Calculated properties

1. HfS2Sn (R-3m, #166): r²SCAN+SOC (remark: doubtful: it includes the strain energy of another functional's geometry) formation energy per atom -1.23 eV atom⁻¹
2. Al3As4In2P (Cm, #8): rev-vdW-DF2 (remark: doubtful: it includes the strain energy of another functional's geometry) formation energy per atom -0.38 eV atom⁻¹
3. HfNb2Ge (Cmcm): OFR2 (remark: doubtful: it includes the strain energy of another functional's geometry) formation energy per atom -0.46 eV atom⁻¹
4. CoGaMnRh (F-43m, #216): MACE-MPA-0 (machine-learned potential) formation energy per atom -0.37 eV atom⁻¹